First-principles data

tetragonal CsAgF₃ [I4/mcm]; r2SCAN+rVV10; DOS within ~0.4 eV of E_F 0.251 states/eV per atom
monoclinic PbClI [C2/m]; DD-PBE0; calculated direct band gap 3.775 eV
triclinic RbPH [P1], using the CsPH cell parameters; r2SCAN meta-GGA; Voigt–Reuss–Hill shear modulus 4.16 GPa; E_Hill 9.98 GPa; Poisson's ratio (Hill) 0.199; polycrystalline longitudinal sound velocity 2.360 km/s; shear sound speed (polycrystalline) 1.446 km/s
Be2Br3I [Cm]; MACE-MPA-0+D3(BJ) (machine-learned potential); lowest optical-branch frequency at the BZ center (negative for an imaginary mode) 48.04 cm⁻¹
monoclinic Y₂C₃N₆ [C2/m]; DD-r2SCANH; calculated electronic band gap 4.29 eV
tetragonal W₂Mo₅ [I4/mmm]; r2SCAN meta-GGA; bulk modulus B_0 286 GPa
orthorhombic TiGeO₄ [Cmmm], using the ZrGeO₄ cell parameters; DFT (PBEsol) (remark: doubtful); orientationally averaged electronic relative permittivity ε_r,∞ 6.674; long-wavelength index of refraction (isotropic average) 2.583
orthorhombic RuIrCo [Pmm2]; DFT (PBEsol) (remark: doubtful: two programs disagree under PBEsol); absorption index k at 589 nm 5.892; absorption index k at 193 nm 2.129
orthorhombic Y₃Pd [Cmcm], 6 GPa; PET-MAD-S 1.6 (machine-learned potential); mean atomic volume 25.2 Å³/atom
cubic LiNbIrAl [P4̄3m]; r2SCAN meta-GGA; calculated electronic band gap 0.00 eV
monoclinic arsenic pentachloride [C2/m], 0.5 GPa; r2SCAN+D3(BJ) (remark: doubtful); directionally averaged hole effective mass (harmonic mean) 1.522 m0
rhombohedral Fe₃AlN₄ [R3m]; MACE-MPA-0 (machine-learned potential); mean atomic volume 10.1 Å³/atom